Simulation summary

r2SCAN predicts that the B20 CoSi(001) / 4 atomic planes of hcp Ru(0001) / B20 CoSi(001) junction (listed from the bottom up, matched at 5:15:5 surface cells, strained by up to 1.7%, each crystal's close-packed rows turned from the last one's by 3° then 3°) (remark: an idealized interface) has an area-normalized net Bader charge of the bottom CoSi slab of 1.6 e/nm², a Q_Bader/A of the Ru of -3.2 e/nm² and an upper-CoSi net Bader charge per unit area of 1.6 e/nm².